Computed values

## the second transition state in the aqueous cleavage of the Ti-O bond of Ti(OSiH3)2(OH)-OSiH3 (a cluster model of a silicate of Ti) by F⁻, 3 further explicit waters, etchant at 1 mol/L, a path on which the metal first binds the new group; at this point: H transfer
ωB97M-V/SMD//B3LYP-D4 results
Wiberg bond index of the Ti–O bond to the leaving group: 0.39
IAO atomic charge at the Ti centre: 1.40 e
net atomic charge of the leaving O from IAO population analysis: -0.94 e

## second saddle point along the reaction path for Ti–O bond rupture by H<sub>3</sub>PO<sub>4</sub> in water-solvated Ti(OH)<sub>3</sub>-OTi(OH)<sub>3</sub> (cluster model for TiO<sub>2</sub>), 2 further explicit waters, etchant at 1 mol/L, a path on which the metal first binds the new group; at this point: Ti-O breaks
ωB97M-V/SMD//B3LYP-D4 results
Wiberg bond index of the Ti–O bond to the leaving group: 0.07
IAO atomic charge at the Ti centre: 1.54 e
net atomic charge of the leaving O from IAO population analysis: -0.70 e